SnSi₄Ge₅ (space group Cm) was studied in DFT-PBE, where its bulk modulus equals 66 GPa.

A two-dimensional (2D) nanosheet of tantalum disulfide was studied in DFT-PBEsol, where its work function equals 5.07 eV.

Within DFT-PBEsol, Ga₃Sc₂YN₆ (space group Cm) is found to have an energy of formation of -1.00 eV per atom.

Within DFT-PBE, Al₂Ni₂CoTi (space group P3m1) (+1% biaxial strain in the (0001) plane) is found to have a density of states within about 0.2 eV of the Fermi level of 0.818 states/eV per atom, an energy relative to the unstrained cell of 2.567 meV/atom and a mean in-plane stress, positive in tension of 3.461 GPa.